Simulation summary

Task: estimate the DFT (PBEsol) result for Pb2CdSn3S6 (P-1).
Answer: calculated largest energy gap near the Fermi level 0.248 eV and calculated energy gap between occupied and unoccupied states 0.248 eV

Task: estimate the rev-vdW-DF2 result for a film, in (0001) orientation, of Au2 Mg4 Pd1 (film thickness ~15 Å, plane indexed on the ordered lattice, Cd replacing the outermost Mg atoms).
Answer: electronic density of states near the Fermi level (within about 0.2 eV) 0.322 states/eV per atom

Task: estimate the optB88-vdW result for a neutral Te-on-B antisite (TeB) in B1 Hf2 Te1 (R-3m, No. 166) (28-site supercell).
Answer: electronic density of states near the Fermi level (within about 0.4 eV) 0.353 states/eV per atom

Q: What does HSE06 hybrid DFT give for a Li substitutional on Fe (LiFe) in iron indium selenide (I-42m, No. 121) (1 in every 5 substituted)?
A: The total magnetic moment per cell is 16.42 Bohr magnetons and the max. atomic spin moment m<sub>s</sub> is 3.622 Bohr magnetons.